Simulation summary

| formula | space group | case | functional | remark | result |
|---|---|---|---|---|---|
| Mg6TiO8 | #225 | - | MS1 | - | directionally averaged hole effective mass (harmonic mean) 2.046 mₑ |
| Zn5S2Se2Te | R3m | +3% biaxial strain in the (10-10) plane, other dimensions held | DFT-PBEsol | without LO-TO splitting | top zone-centre optical mode 301 cm⁻¹ |
| HgMg2SSe2 | #156 | - | DFT (r2SCAN) | - | density 4.657 g/cm^3; mean nearest-neighbor separation 2.536 Å; a-axis length 4.199 Å; length of lattice vector c 10.25 Å; average nearest-neighbor distance at the 4-coordinate Mg site 2.535 Å |
| CrB-type NbB | #63 | +4.5% [001]/[010] shear strain | PBEsol+DMFT | - | largest long-lived d-shell local moment in the paramagnetic state 0.000 Bohr magnetons; maximum equal-time d-shell moment 1.683 Bohr magnetons; QP mass enhancement 1.068 |